DFT results

## methylated amorphous SiO<sub>2</sub> with 2.8 × 10¹⁴ Si-CH<sub>3</sub>/cm² and 1.4 × 10¹⁴ OH/cm² (SiOCH model), butanethiol adsorbed, surface cell area 1.45 nm²
transition-state theory on optB88-vdW//r2SCAN+rVV10 results
remark: not checked against measurements; one patch of a glass that a learned potential made; the slab may have a lower form
Arrhenius E<sub>des</sub> for intact molecular desorption at 250 °C: 0.85 eV
log10 k<sub>des</sub> (k<sub>des</sub> in s⁻¹) for desorption of the intact molecule at 150 °C: 6.8
log10 k<sub>des</sub> (k<sub>des</sub> in s⁻¹) for desorption of the intact molecule at 250 °C: 8.8
log10 k<sub>des</sub> (k<sub>des</sub> in s⁻¹) for desorption of the intact molecule at 350 °C: 10.1
log10 k<sub>des</sub> (k<sub>des</sub> in s⁻¹) for desorption of the intact molecule at 450 °C: 11.0